Relaxed structures from a DFT study of P on N's site at the threading edge (a-type) dislocation in GaN (P63mc)

They can include metastable forms and reference structures, such as a clean host or a free molecule. Learned potentials proposed many of the starting structures, and made any amorphous part.

The defect in the dipole's cell (Ga340N339P), relaxed in r2SCAN:
680
Lattice="27.1075 0 -0.0001 1.6682 27.6389 -0.0003 0 0 10.3674" pbc="T T T"
Ga 26.214 0.362 0.003
Ga 2.517 0.556 0.003
Ga 5.91 0.713 0.001
Ga 9.265 0.712 0
Ga 0.713 3.099 0
Ga 4.134 3.301 0
Ga 7.597 3.477 0
Ga 27.393 8.526 -0.001
Ga 25.756 11.262 0
Ga 27.213 14.178 0
Ga 25.666 16.89 0.001
Ga 1.53 17.158 0.001
Ga 4.566 17.332 0.001
Ga 24.052 19.588 0.002
Ga 27.003 19.873 0.004
Ga 2.959 20.049 0.004
Ga 6.071 20.149 0.002
Ga 9.197 20.168 0
Ga 28.273 22.709 0.005
Ga 4.393 22.849 0.002
Ga 7.613 22.915 0
Ga 26.298 25.259 0.007
Ga 2.592 25.461 0.004
Ga 5.937 25.602 0.001
Ga 9.241 25.648 0
N 21.157 8.392 1.948
N 24.286 8.419 1.948
N 18.038 8.454 1.947
N 27.396 8.538 1.947
N 14.952 8.597 1.945
N 3.33 8.75 1.938
N 11.935 8.805 1.933
N 6.159 9.156 1.89
N 9.117 9.194 1.884
N 19.646 11.219 1.939
N 22.701 11.189 1.94
N 25.747 11.28 1.941
N 16.623 11.363 1.94
N 1.649 11.472 1.939
N 13.627 11.552 1.936
N 4.584 11.781 1.924
N 10.693 11.826 1.92
N 7.634 11.925 1.916
N 21.184 13.977 1.927
N 24.195 14.023 1.933
N 18.199 14.134 1.935
N 27.195 14.199 1.938
N 15.207 14.314 1.936
N 3.054 14.467 1.935
N 12.23 14.528 1.932
N 6.097 14.627 1.932
N 9.181 14.645 1.93
N 22.666 16.76 1.917
N 19.765 16.914 1.93
N 25.655 16.903 1.931
N 16.776 17.07 1.928
N 1.513 17.179 1.941
N 4.555 17.347 1.94
N 13.779 17.26 1.936
N 7.64 17.413 1.939
N 10.728 17.383 1.938
N 24.013 19.55 1.922
N 18.48 19.79 1.922
N 26.982 19.88 1.944
N 15.416 19.986 1.939
N 2.951 20.056 1.946
N 12.322 20.114 1.943
N 6.068 20.153 1.946
N 9.2 20.172 1.945
N 25.032 22.482 1.949
N 17.202 22.648 1.925
N 14.02 22.803 1.946
N 19.439 0.117 1.969
N 22.785 0.127 1.97
N 16.053 0.285 1.964
N 26.212 0.325 1.966
N 2.516 0.522 1.965
N 12.648 0.513 1.963
N 5.908 0.691 1.969
N 9.263 0.692 1.969
N 17.82 2.91 1.962
N 21.121 2.858 1.962
N 24.437 2.907 1.963
N 0.713 3.067 1.963
N 14.465 3.066 1.962
N 4.133 3.267 1.968
N 11.054 3.282 1.967
N 7.596 3.467 1.981
N 19.517 5.626 1.956
N 22.76 5.616 1.957
N 16.261 5.715 1.958
N 26.031 5.688 1.959
N 2.254 5.85 1.963
N 12.951 5.883 1.961
N 5.678 6.12 1.974
N 9.534 6.162 1.971
N 20.433 22.278 1.994
N 28.272 22.697 1.955
N 4.392 22.838 1.954
N 7.611 22.907 1.953
N 10.821 22.895 1.951
N 22.767 24.928 1.979
N 19.289 25.124 1.955
N 26.3 25.223 1.971
N 2.593 25.43 1.963
N 15.873 25.396 1.957
N 5.936 25.581 1.962
N 9.239 25.631 1.961
N 12.538 25.567 1.959
Ga 19.461 1.983 2.59
Ga 22.782 1.992 2.591
Ga 16.109 2.133 2.59
Ga 26.163 2.16 2.594
Ga 2.463 2.355 2.597
Ga 12.714 2.351 2.593
Ga 5.894 2.545 2.599
Ga 9.295 2.549 2.598
Ga 21.134 4.707 2.59
Ga 17.868 4.759 2.589
Ga 24.409 4.754 2.591
Ga 0.626 4.899 2.593
Ga 14.564 4.906 2.589
Ga 4.021 5.097 2.599
Ga 11.178 5.119 2.595
Ga 7.588 5.326 2.635
Ga 19.578 7.47 2.591
Ga 22.73 7.459 2.592
Ga 25.882 7.528 2.593
Ga 16.444 7.557 2.591
Ga 1.896 7.671 2.594
Ga 13.351 7.707 2.591
Ga 4.929 7.88 2.595
Ga 10.344 7.917 2.591
Ga 21.166 10.229 2.591
Ga 18.092 10.294 2.591
Ga 24.251 10.255 2.592
Ga 15.059 10.441 2.589
Ga 27.313 10.376 2.592
Ga 3.221 10.587 2.59
Ga 12.062 10.644 2.585
Ga 6.143 10.947 2.587
Ga 9.143 10.977 2.585
Ga 19.649 13.046 2.588
Ga 22.702 13.012 2.59
Ga 25.747 13.11 2.589
Ga 16.644 13.205 2.586
Ga 1.649 13.308 2.59
Ga 13.651 13.394 2.585
Ga 4.616 13.592 2.59
Ga 10.677 13.635 2.588
Ga 7.643 13.721 2.588
Ga 21.175 15.78 2.58
Ga 24.213 15.836 2.585
Ga 18.205 15.971 2.579
Ga 27.214 16.028 2.592
Ga 15.219 16.154 2.585
Ga 3.08 16.293 2.592
Ga 6.114 16.444 2.591
Ga 12.221 16.353 2.588
Ga 9.177 16.462 2.59
Ga 22.601 18.529 2.612
Ga 19.896 18.731 2.626
Ga 25.603 18.714 2.588
Ga 16.87 18.898 2.574
Ga 1.469 19.012 2.593
Ga 13.828 19.092 2.585
Ga 4.535 19.174 2.592
Ga 7.638 19.239 2.59
Ga 10.745 19.21 2.588
Ga 18.642 21.602 2.588
Ga 26.739 21.7 2.598
Ga 15.56 21.817 2.583
Ga 2.82 21.882 2.592
Ga 12.395 21.946 2.587
Ga 6.019 21.983 2.59
Ga 9.213 22.004 2.589
Ga 20.943 24.201 2.584
Ga 24.648 24.27 2.606
Ga 17.492 24.451 2.586
Ga 28.064 24.512 2.595
Ga 14.159 24.632 2.585
Ga 4.302 24.668 2.591
Ga 7.598 24.743 2.59
Ga 10.872 24.731 2.588
Ga 22.778 26.842 2.59
Ga 19.372 26.986 2.583
Ga 26.216 27.055 2.595
Ga 15.963 27.226 2.59
Ga 2.524 27.258 2.594
Ga 5.912 27.42 2.593
Ga 12.587 27.408 2.59
Ga 9.253 27.476 2.592
Ga 7.649 8.443 2.715
Ga 23.732 21.299 2.704
P 21.398 21.161 2.857
N 21.136 4.72 4.549
N 17.871 4.773 4.549
N 24.409 4.772 4.55
N 14.57 4.926 4.549
N 16.453 7.55 4.536
N 19.581 7.467 4.539
N 22.729 7.459 4.54
N 25.876 7.527 4.538
N 1.881 7.664 4.533
N 13.372 7.693 4.53
N 4.899 7.856 4.523
N 10.382 7.889 4.518
N 7.654 8.151 4.509
N 21.165 10.217 4.533
N 24.256 10.242 4.534
N 18.087 10.276 4.532
N 15.052 10.417 4.53
N 27.323 10.358 4.533
N 3.234 10.566 4.528
N 12.055 10.622 4.525
N 6.16 10.903 4.505
N 9.131 10.936 4.501
N 19.641 13.024 4.526
N 22.708 12.994 4.527
N 25.765 13.085 4.528
N 16.624 13.17 4.526
N 1.672 13.283 4.53
N 13.634 13.369 4.528
N 4.636 13.566 4.522
N 10.662 13.61 4.519
N 7.646 13.698 4.516
N 21.175 15.755 4.507
N 24.231 15.804 4.514
N 18.172 15.916 4.513
N 27.238 16 4.53
N 15.201 16.128 4.528
N 3.1 16.27 4.53
N 12.206 16.331 4.527
N 6.122 16.427 4.528
N 9.173 16.445 4.527
N 22.663 18.504 4.522
N 25.655 18.684 4.514
N 16.826 18.882 4.513
N 1.494 18.993 4.535
N 13.808 19.076 4.529
N 4.547 19.162 4.536
N 7.64 19.23 4.535
N 10.737 19.199 4.533
N 18.716 21.605 4.525
N 15.579 21.812 4.539
N 2.831 21.885 4.547
N 12.4 21.945 4.542
N 6.024 21.986 4.545
N 9.215 22.006 4.543
N 20.965 24.184 4.536
N 14.165 24.647 4.549
N 19.461 2.005 4.556
N 22.787 2.017 4.557
N 16.107 2.163 4.553
N 26.166 2.196 4.555
N 2.464 2.391 4.559
N 12.714 2.382 4.557
N 5.896 2.569 4.568
N 9.294 2.57 4.567
N 0.622 4.924 4.551
N 4.017 5.126 4.56
N 11.183 5.143 4.558
N 7.594 5.337 4.593
N 19.773 18.638 4.55
N 23.756 21.307 4.589
N 26.767 21.704 4.55
N 24.643 24.319 4.569
N 17.509 24.474 4.55
N 28.062 24.542 4.559
N 4.302 24.689 4.554
N 10.874 24.744 4.55
N 7.6 24.758 4.552
N 22.781 26.865 4.566
N 19.373 27.019 4.552
N 26.22 27.098 4.559
N 2.526 27.295 4.557
N 15.964 27.258 4.553
N 5.915 27.447 4.558
N 12.587 27.431 4.556
N 9.254 27.497 4.558
Ga 19.439 0.147 5.181
Ga 22.794 0.163 5.184
Ga 16.048 0.323 5.184
Ga 26.216 0.364 5.187
Ga 12.647 0.544 5.184
Ga 2.518 0.556 5.186
Ga 5.91 0.713 5.185
Ga 9.265 0.712 5.184
Ga 17.818 2.932 5.18
Ga 21.124 2.877 5.181
Ga 24.441 2.934 5.182
Ga 0.714 3.099 5.183
Ga 14.463 3.096 5.18
Ga 4.134 3.301 5.184
Ga 11.054 3.315 5.181
Ga 7.597 3.477 5.184
Ga 19.519 5.632 5.179
Ga 22.76 5.624 5.18
Ga 16.265 5.722 5.176
Ga 26.029 5.701 5.178
Ga 2.249 5.863 5.175
Ga 12.956 5.893 5.17
Ga 5.68 6.145 5.171
Ga 9.529 6.193 5.168
Ga 18.039 8.442 5.18
Ga 21.157 8.384 5.181
Ga 24.286 8.411 5.182
Ga 27.394 8.524 5.182
Ga 14.956 8.577 5.179
Ga 3.326 8.73 5.182
Ga 11.945 8.782 5.178
Ga 6.195 9.1 5.161
Ga 9.091 9.138 5.156
Ga 19.641 11.198 5.182
Ga 22.704 11.17 5.183
Ga 16.61 11.333 5.179
Ga 25.759 11.257 5.183
Ga 1.663 11.449 5.181
Ga 13.618 11.527 5.177
Ga 4.607 11.752 5.176
Ga 10.675 11.798 5.173
Ga 7.637 11.9 5.173
Ga 21.181 13.949 5.182
Ga 24.214 13.99 5.183
Ga 18.173 14.088 5.178
Ga 27.217 14.173 5.183
Ga 15.19 14.286 5.178
Ga 3.077 14.443 5.181
Ga 12.212 14.504 5.178
Ga 6.108 14.61 5.179
Ga 9.176 14.629 5.178
Ga 22.689 16.694 5.177
Ga 19.72 16.803 5.178
Ga 25.676 16.883 5.185
Ga 16.757 17.046 5.18
Ga 1.534 17.158 5.184
Ga 13.762 17.239 5.18
Ga 4.567 17.332 5.184
Ga 7.642 17.403 5.182
Ga 10.72 17.369 5.181
Ga 24.11 19.587 5.174
Ga 18.381 19.791 5.182
Ga 27.013 19.871 5.182
Ga 2.964 20.049 5.186
Ga 15.385 19.973 5.177
Ga 6.072 20.15 5.184
Ga 12.311 20.106 5.181
Ga 9.198 20.168 5.183
Ga 20.442 22.389 5.179
Ga 25.043 22.491 5.191
Ga 17.231 22.651 5.199
Ga 28.282 22.71 5.183
Ga 4.396 22.85 5.185
Ga 14.031 22.807 5.182
Ga 7.614 22.916 5.184
Ga 10.825 22.901 5.183
Ga 22.8 24.977 5.197
Ga 19.281 25.181 5.203
Ga 26.302 25.264 5.192
Ga 15.877 25.422 5.183
Ga 2.594 25.462 5.188
Ga 5.938 25.603 5.185
Ga 9.242 25.648 5.184
Ga 12.541 25.584 5.182
Ga 21.277 19.485 5.357
N 20.427 22.421 7.039
N 16.047 0.302 7.149
N 26.214 0.327 7.15
N 2.517 0.523 7.149
N 12.647 0.514 7.147
N 17.82 2.914 7.146
N 21.123 2.861 7.145
N 24.438 2.909 7.147
N 0.714 3.067 7.147
N 14.462 3.072 7.146
N 19.517 5.626 7.14
N 22.761 5.616 7.14
N 16.26 5.715 7.141
N 26.032 5.687 7.143
N 2.256 5.848 7.146
N 12.948 5.884 7.144
N 21.157 8.389 7.131
N 24.287 8.415 7.131
N 18.037 8.451 7.13
N 27.398 8.534 7.13
N 14.95 8.592 7.128
N 3.331 8.749 7.122
N 11.934 8.805 7.117
N 6.159 9.155 7.074
N 9.116 9.193 7.068
N 19.645 11.21 7.123
N 22.703 11.18 7.123
N 16.616 11.35 7.123
N 25.753 11.268 7.124
N 1.651 11.469 7.122
N 13.625 11.55 7.12
N 4.585 11.78 7.107
N 10.692 11.826 7.104
N 7.634 11.924 7.1
N 21.184 13.958 7.114
N 24.211 13.994 7.116
N 18.179 14.1 7.117
N 27.2 14.192 7.121
N 15.202 14.31 7.12
N 3.057 14.465 7.119
N 12.226 14.526 7.116
N 6.098 14.627 7.115
N 9.18 14.645 7.114
N 22.701 16.674 7.091
N 19.718 16.797 7.097
N 25.666 16.894 7.119
N 16.766 17.068 7.12
N 1.521 17.177 7.124
N 4.559 17.347 7.123
N 13.769 17.259 7.12
N 7.64 17.413 7.122
N 10.724 17.383 7.121
N 24.118 19.531 7.084
N 18.374 19.805 7.1
N 27.025 19.884 7.127
N 15.374 19.988 7.118
N 2.969 20.059 7.128
N 12.307 20.115 7.125
N 6.073 20.154 7.129
N 9.197 20.173 7.128
N 25.074 22.507 7.137
N 17.237 22.631 7.136
N 28.291 22.705 7.136
N 4.399 22.841 7.137
N 14.028 22.801 7.133
N 7.614 22.909 7.137
N 10.823 22.896 7.135
N 2.597 25.434 7.147
N 15.874 25.396 7.141
N 5.938 25.582 7.145
N 9.24 25.632 7.145
N 12.539 25.566 7.143
N 19.441 0.127 7.152
N 22.787 0.132 7.155
N 5.909 0.692 7.153
N 9.264 0.692 7.152
N 4.134 3.267 7.152
N 11.053 3.283 7.15
N 7.596 3.467 7.165
N 5.678 6.119 7.157
N 9.533 6.162 7.155
N 21.283 19.539 7.221
N 22.785 24.939 7.171
N 19.277 25.175 7.162
N 26.304 25.228 7.155
Ga 22.714 18.452 7.744
Ga 19.725 18.614 7.726
Ga 18.825 21.613 7.728
Ga 19.463 1.986 7.774
Ga 22.782 1.993 7.775
Ga 16.106 2.141 7.775
Ga 26.163 2.162 7.778
Ga 2.463 2.356 7.781
Ga 12.714 2.352 7.777
Ga 5.894 2.545 7.783
Ga 9.295 2.549 7.781
Ga 21.135 4.708 7.774
Ga 17.868 4.761 7.773
Ga 24.409 4.754 7.775
Ga 0.627 4.899 7.777
Ga 14.562 4.909 7.773
Ga 4.021 5.097 7.782
Ga 11.177 5.119 7.778
Ga 7.588 5.326 7.819
Ga 19.577 7.469 7.775
Ga 22.73 7.458 7.776
Ga 25.883 7.526 7.777
Ga 16.443 7.556 7.775
Ga 1.898 7.669 7.779
Ga 13.349 7.706 7.775
Ga 4.929 7.879 7.779
Ga 10.343 7.916 7.774
Ga 21.166 10.225 7.775
Ga 18.09 10.289 7.775
Ga 24.253 10.25 7.776
Ga 15.054 10.435 7.773
Ga 27.318 10.37 7.777
Ga 3.223 10.585 7.773
Ga 12.06 10.643 7.769
Ga 6.143 10.947 7.771
Ga 9.142 10.976 7.769
Ga 19.646 13.037 7.772
Ga 22.706 13.003 7.773
Ga 25.758 13.094 7.776
Ga 16.631 13.187 7.772
Ga 1.654 13.304 7.774
Ga 13.646 13.392 7.769
Ga 4.618 13.591 7.774
Ga 10.675 13.634 7.772
Ga 7.643 13.72 7.772
Ga 21.177 15.765 7.773
Ga 24.233 15.8 7.78
Ga 18.175 15.924 7.777
Ga 27.227 16.019 7.775
Ga 15.208 16.152 7.768
Ga 3.086 16.29 7.776
Ga 6.115 16.442 7.775
Ga 12.215 16.351 7.772
Ga 9.176 16.461 7.774
Ga 25.668 18.701 7.792
Ga 16.822 18.914 7.773
Ga 1.497 19.011 7.778
Ga 13.807 19.093 7.771
Ga 4.545 19.173 7.777
Ga 7.639 19.239 7.775
Ga 10.738 19.21 7.773
Ga 26.783 21.703 7.788
Ga 15.587 21.814 7.764
Ga 2.832 21.884 7.777
Ga 12.401 21.946 7.769
Ga 6.024 21.984 7.774
Ga 9.215 22.005 7.772
Ga 20.941 24.095 7.761
Ga 24.643 24.285 7.792
Ga 17.509 24.445 7.762
Ga 28.066 24.519 7.778
Ga 14.164 24.631 7.768
Ga 4.304 24.67 7.775
Ga 7.6 24.744 7.774
Ga 10.873 24.731 7.772
Ga 22.772 26.838 7.773
Ga 19.371 27.001 7.777
Ga 26.217 27.059 7.778
Ga 15.966 27.226 7.772
Ga 2.525 27.261 7.778
Ga 5.913 27.421 7.777
Ga 12.588 27.408 7.774
Ga 9.253 27.476 7.776
Ga 7.649 8.442 7.899
Ga 23.9 21.221 7.86
N 19.461 2 9.741
N 22.785 2.013 9.741
N 16.11 2.155 9.739
N 26.165 2.194 9.739
N 2.464 2.39 9.743
N 12.714 2.381 9.741
N 21.136 4.718 9.733
N 17.871 4.771 9.733
N 24.408 4.771 9.734
N 0.622 4.924 9.735
N 14.571 4.923 9.733
N 4.017 5.126 9.744
N 11.184 5.143 9.742
N 16.454 7.55 9.72
N 19.581 7.467 9.723
N 22.729 7.459 9.724
N 25.875 7.527 9.722
N 1.88 7.664 9.717
N 13.373 7.692 9.714
N 4.898 7.857 9.707
N 10.383 7.889 9.702
N 7.654 8.152 9.693
N 21.165 10.218 9.718
N 24.255 10.244 9.718
N 18.088 10.278 9.717
N 15.054 10.418 9.716
N 27.32 10.36 9.718
N 3.233 10.567 9.712
N 12.056 10.622 9.709
N 6.16 10.903 9.689
N 9.131 10.936 9.685
N 19.642 13.027 9.711
N 22.706 12.998 9.711
N 25.759 13.092 9.715
N 16.629 13.175 9.714
N 1.669 13.286 9.714
N 13.635 13.369 9.712
N 4.635 13.567 9.706
N 10.663 13.61 9.703
N 7.646 13.698 9.7
N 21.174 15.767 9.703
N 24.21 15.823 9.713
N 18.192 15.93 9.716
N 27.231 16.005 9.713
N 15.203 16.128 9.711
N 3.097 16.271 9.714
N 12.207 16.331 9.712
N 6.121 16.427 9.712
N 9.173 16.445 9.711
N 22.646 18.53 9.672
N 19.778 18.65 9.657
N 25.634 18.702 9.72
N 16.83 18.888 9.718
N 1.488 18.994 9.722
N 13.809 19.076 9.718
N 4.544 19.163 9.721
N 7.639 19.231 9.72
N 10.737 19.199 9.719
Ga 21.292 19.892 9.707
N 23.708 21.313 9.678
N 18.727 21.612 9.704
N 26.752 21.705 9.74
N 15.571 21.811 9.721
N 2.825 21.885 9.732
N 12.398 21.945 9.725
N 6.021 21.986 9.729
N 9.213 22.006 9.727
N 17.506 24.475 9.732
N 28.059 24.54 9.743
N 14.165 24.648 9.733
N 4.301 24.688 9.738
N 10.874 24.744 9.734
N 7.599 24.758 9.736
N 19.382 26.997 9.748
N 26.218 27.094 9.743
N 2.525 27.294 9.741
N 15.965 27.256 9.737
N 5.914 27.447 9.742
N 12.587 27.431 9.74
N 9.254 27.497 9.742
N 5.895 2.569 9.752
N 9.295 2.57 9.751
N 7.594 5.337 9.777
N 20.97 24.076 9.765
N 24.636 24.317 9.757
N 22.774 26.851 9.751
Ga 6.195 9.1 10.345
Ga 9.091 9.138 10.34
Ga 18.426 19.787 10.336
Ga 20.573 22.162 10.288
Ga 17.24 22.643 10.33
Ga 19.301 25.127 10.346
Ga 19.438 0.139 10.364
Ga 22.789 0.155 10.365
Ga 16.054 0.31 10.364
Ga 12.648 0.543 10.366
Ga 17.819 2.93 10.363
Ga 21.122 2.875 10.364
Ga 24.44 2.932 10.365
Ga 14.466 3.092 10.363
Ga 11.055 3.314 10.364
Ga 19.519 5.632 10.363
Ga 22.76 5.624 10.363
Ga 16.266 5.722 10.36
Ga 26.028 5.7 10.362
Ga 2.248 5.864 10.359
Ga 12.958 5.892 10.355
Ga 5.68 6.145 10.355
Ga 9.53 6.192 10.351
Ga 18.039 8.443 10.364
Ga 21.157 8.385 10.365
Ga 24.285 8.412 10.366
Ga 14.957 8.578 10.364
Ga 3.325 8.731 10.366
Ga 11.945 8.782 10.361
Ga 19.642 11.202 10.365
Ga 22.704 11.175 10.366
Ga 16.613 11.337 10.364
Ga 1.661 11.451 10.365
Ga 13.619 11.527 10.361
Ga 4.607 11.753 10.36
Ga 10.676 11.798 10.357
Ga 7.637 11.9 10.357
Ga 21.181 13.961 10.361
Ga 24.205 14.005 10.366
Ga 18.181 14.101 10.363
Ga 15.192 14.288 10.361
Ga 3.076 14.443 10.366
Ga 12.213 14.504 10.362
Ga 6.107 14.61 10.364
Ga 9.176 14.629 10.362
Ga 22.664 16.758 10.354
Ga 19.747 16.874 10.351
Ga 16.763 17.048 10.355
Ga 13.765 17.239 10.363
Ga 7.642 17.403 10.366
Ga 10.721 17.369 10.365
Ga 15.39 19.977 10.362
Ga 12.312 20.107 10.365
Ga 25.004 22.484 10.361
Ga 14.03 22.807 10.359
Ga 10.824 22.901 10.365
Ga 22.781 24.953 10.363
Ga 15.88 25.42 10.362
Ga 12.541 25.584 10.364
